r²SCAN+rVV10 run on HoAsO4 (I41/amd) finished: conduction-band density of states effective mass = 0.45 m_0, DOS effective mass md* for holes = 5.61 m_0, minimum interband spacing to the next-higher band over near-edge electron states = 1.98 eV, electron effective mass in the lightest direction = 0.43 m_0, largest principal value of the conduction-band effective mass tensor = 0.48 m_0, abs(Ec↑ − Ec↓) = 0.00 eV
GW (G₀W₀@r²SCAN) run on θ-Al2O3 (C2/m) finished: calculated Eg = 8.1 eV [measured: band gap = 7.4 eV (θ)]
r²SCAN+rVV10 run on (112) BaLa2CdSe5 surface (I4/mcm) finished: E_surf = 0.6 J m-2
r2SCAN meta-GGA run on VIr2Pt6 (P-31m), (0001) surface finished: E_surf = 1.6 J m-2
r2SCAN meta-GGA run on ScTa24As16S16 (Pm) finished: volume = 18 Å³ per atom
r²SCAN+rVV10 run on (101) Pb2TiS4 surface (Pbam) finished: E_surf = 0.3 J m-2
r2SCAN meta-GGA run on TiV3W6Hg2 (P-1) finished: volume = 17 Å³ per atom
r²SCAN+rVV10 run on BiNb2S4 (C2) finished: net spin moment = 0.0 μ_B/atom